Crystal  System  Method  Remark  VBM relative to wurtzite, aligned at the anions [eV]  CBM relative to wurtzite CBM (aligned at the anions) [eV]
cubic rocksalt (B1) AlN with magnesium and hafnium substituting 25% and 25% of the cations, respectively  0 GPa, Al24Mg12Hf12N48 quasirandom supercell, single configuration  HSE06 on r2SCAN+rVV10 geometries  not checked against measurements  -0.15  -0.62
ZnO with dual cation substitution by Na (8.33%) and Sc (8.33%) in the layered-hexagonal (h-BN-type) phase, layers held planar  0 GPa, Zn40Na4Sc4O48 quasirandom supercell, single configuration  HSE06 on r2SCAN+rVV10 geometries  not checked against measurements  -0.03  0.04
beryllium and titanium co-doped zinc blende GaN, 16.7 at.% Be and 16.7 at.% Ti on the cation sublattice  0 GPa, Ga32Be8Ti8N48 quasirandom supercell, single configuration  HSE06 on r2SCAN+rVV10 geometries  not checked against measurements  -0.35  0.09
layered hexagonal Zn0.67Mg0.33O doped with 16.7 cat% Ca, held flat  0 GPa, Zn24Mg16Ca8O48 quasirandom supercell, single configuration  HSE06 on r2SCAN+rVV10 geometries  not checked against measurements  0.39  0.11
rock-salt ZnS doped with 16.7 at.% Mg (cation basis)  0 GPa, Zn40Mg8S48 quasirandom supercell, single configuration  HSE06 on r2SCAN+rVV10 geometries  not checked against measurements  0.20  -2.01
cubic rocksalt (B1) ZnO with sodium and indium substituting 25% and 25% of the cations, respectively  0 GPa, Zn24Na12In12O48 quasirandom supercell, single configuration  HSE06 on r2SCAN+rVV10 geometries  not checked against measurements  -0.52  0.55